Computed values

r2SCAN meta-GGA run on rutile MgF2 (space group P42/mnm), Pt on Mg's site (remark: this charge state isn't settled) finished: distance from the Pt atom to its nearest neighbour, F (charge -2) = 2.00 Å, displacement of the Pt atom from the lattice site (charge -2) = 1.15 Å, distance from the Pt atom to its nearest neighbour, F (charge -4) = 2.55 Å, displacement of the Pt atom from the lattice site (charge -4) = 1.71 Å